Calculated properties

When monoclinic In4Bi3PS4 (#8) is calculated with PET-OMAD-S (machine-learned potential), the minimum optical phonon frequency ω_min at the Γ point (imaginary modes negative) is 37.33 cm⁻¹.
We ran SevenNet-0 (machine-learned potential) on tetragonal BaAl2ZrO6 (#123) and found that its minimum optical phonon frequency ω_min at the Γ point (imaginary modes negative) is -244.1 cm⁻¹.
When tetragonal Ni9PdSn2 (#123) is calculated with MACE-MPA-0 (machine-learned potential), the minimum optical phonon frequency ω_min at the Γ point (imaginary modes negative) is 87.88 cm⁻¹.
We ran PBEsol on tetragonal Pd8Ag (#139) and found that its minimum optical phonon frequency ω_min at the Γ point (imaginary modes negative) is 121.5 cm⁻¹.
When monoclinic Pb2SnCdTe4 (#12) is calculated with SevenNet-l3i5 (machine-learned potential), the minimum optical phonon frequency ω_min at the Γ point (imaginary modes negative) is 32.60 cm⁻¹.
We ran rev-vdW-DF2 on trigonal TlInBiH (#156) and found that its minimum optical phonon frequency ω_min at the Γ point (imaginary modes negative) is 35.49 cm⁻¹.
We ran SevenNet-l3i5 (machine-learned potential) on hexagonal Hf4InC2Sb (#187) and found that its minimum optical phonon frequency ω_min at the Γ point (imaginary modes negative) is 35.05 cm⁻¹.
When rhombohedral C4F6 (#166) (+3% biaxial strain in the (0001) plane) is calculated with SevenNet-l3i5+D3(BJ) (machine-learned potential), the minimum optical phonon frequency ω_min at the Γ point (imaginary modes negative) is -38.81 cm⁻¹.
We ran PET-OMat-S (machine-learned potential) on hexagonal ScIrAl (#189) (remark: doubtful: it relaxed to a cell whose proportions differ from the given one's by over 8%) and found that its minimum optical phonon frequency ω_min at the Γ point (imaginary modes negative) is 71.66 cm⁻¹.
We ran PBEsol on cubic TaW2Co (#225) (remark: not the ground state) and found that its minimum optical phonon frequency ω_min at the Γ point (imaginary modes negative) is 123.5 cm⁻¹.
We ran HSE06 on tetragonal MgAgP (#129) and found that its minimum optical phonon frequency ω_min at the Γ point (imaginary modes negative) is 60.53 cm⁻¹.
When rhombohedral Hf2Ti2NbN5 (#166) is calculated with PET-MAD-S 1.6 (machine-learned potential), the minimum optical phonon frequency ω_min at the Γ point (imaginary modes negative) is 78.92 cm⁻¹.
When trigonal Cd3BeSSe3 (#156) is calculated with PET-MAD-S 1.6 (machine-learned potential), the minimum optical phonon frequency ω_min at the Γ point (imaginary modes negative) is 26.81 cm⁻¹.
We ran PBEsol on orthorhombic WCuAl (#74) and found that its minimum optical phonon frequency ω_min at the Γ point (imaginary modes negative) is 109.9 cm⁻¹.
When monoclinic In2CdTe2 (#11) is calculated with PET-OMAD-S (machine-learned potential), the minimum optical phonon frequency ω_min at the Γ point (imaginary modes negative) is 16.44 cm⁻¹.
We ran PET-OMAD-S (machine-learned potential) on trigonal Au4Ga3Pb3 (#156) and found that its minimum optical phonon frequency ω_min at the Γ point (imaginary modes negative) is 18.98 cm⁻¹.
When CuZrN2 (P3m1) is calculated with PET-MAD-S 1.6 (machine-learned potential), the minimum optical phonon frequency ω_min at the Γ point (imaginary modes negative) is 110.8 cm⁻¹.
We ran HSE06+D3 on orthorhombic CO2 (#60) (at 4 GPa) and found that its minimum optical phonon frequency ω_min at the Γ point (imaginary modes negative) is -43.37 cm⁻¹.
When Pb4GeS2Se3 (R3m) is calculated with PET-OMat-S (machine-learned potential), the minimum optical phonon frequency ω_min at the Γ point (imaginary modes negative) is -55.48 cm⁻¹.
We ran MACE-MPA-0 (machine-learned potential) on monoclinic Hg2Sn2P3Sb (#5) and found that its minimum optical phonon frequency ω_min at the Γ point (imaginary modes negative) is 28.88 cm⁻¹.
When rhombohedral Zn2STe (#160) is calculated with Stillinger-Weber (force field), the minimum optical phonon frequency ω_min at the Γ point (imaginary modes negative) is 84.84 cm⁻¹.
When orthorhombic Ca2HgO3 (#71) is calculated with MACE-MPA-0 (machine-learned potential), the minimum optical phonon frequency ω_min at the Γ point (imaginary modes negative) is 65.12 cm⁻¹.
We ran MACE-MPA-0 (machine-learned potential) on cubic Be6CdHgTe8 (#216) and found that its minimum optical phonon frequency ω_min at the Γ point (imaginary modes negative) is 43.11 cm⁻¹.
We ran MACE-MPA-0 (machine-learned potential) on cubic V6MoFe (#200) and found that its minimum optical phonon frequency ω_min at the Γ point (imaginary modes negative) is 124.3 cm⁻¹.